Computed values

Cr₂Ga (I4/mmm) / LAK / volume per atom 12.7 A^3/atom
Mo₃CB₂ (Amm2) / optB88-vdW / D(E) averaged from about 0.4 eV below to about 0.4 eV above E_F 0.483 states/eV per atom